{"compound": "low-density amorphous structure of InGaZnO4 at 5.24 grams per cubic centimetre", "system": "Ga atom (bonded to 4 O at 1.80 to 1.88 Å), defect-free quenched configuration #8", "method": "r²SCAN", "remark": "such values missed their lab check; a learned potential made the glass; the sign means little, as η is near 1", "gallium-71 quadrupolar coupling C_Q [MHz]": 16.7, "EFG asymmetry parameter η": 0.95}